A P dopant on a S site (P_S) in tetragonal Tl2CdSiS4 in I-42m was studied in r2SCAN, against HSE06's band edges, where its defect's donor level, below the conduction-band bottom equals 0.96 eV, its dopant acceptor level above the valence-band top equals 0.86 eV and its defect's deepest level, from the nearer band edge equals 0.81 eV.